Simulation summary

- Y₃PBi₂ [P3̄m1]: GGA-PBEsol lattice parameter along the a axis 4.203 Å, lattice parameter c 10.67 Å, crystallographic density D_x 7.280 g/cm^3, avg. NN distance r_NN 2.964 Å, minimum interatomic distance 2.851 Å
- MgFe2 [P63/mmc], (10-10) surface, 12.4 Å film: r2SCAN meta-GGA net magnetic moment μ 1.73 μB per atom
- SnPb₃SSe₃ [Pmm2], P_Se defect (site 2 of 3), 1 out of 12: GGA-PBEsol (remark: doubtful) substitutional energy 1.20 eV
- NiVSi (100) surface [Pnma], d_slab = 14.8 Å: rev-vdW-DF2 density of states within about 0.2 eV of the Fermi energy 0.972 states/eV per atom
- IrRh [R-3m]: GGA-PBEsol density of states within about 0.4 eV of the Fermi energy 1.140 states/eV per atom
- Al₄NiY [P2₁/m], V_Y[0] defect, 24-atom supercell, referenced to the pure elements: r2SCAN meta-GGA formation energy 3.44 eV
- ordered Ta₂W₀.₅Mo₀.₅, (110)-oriented slab, thickness of about 9 Å, with substitution of the outermost W by Cr: HSE06 hybrid DFT (remark: doubtful) highest spin magnetic moment among all atomic sites 3.169 Bohr magnetons
- Sc₂KRbAs₂O [I4mm]: r2SCAN meta-GGA lattice parameter along the a axis 4.372 Å, lattice parameter c 17.56 Å, crystallographic density D_x 3.765 g/cm^3, avg. NN distance r_NN 2.640 Å, minimum interatomic distance 2.186 Å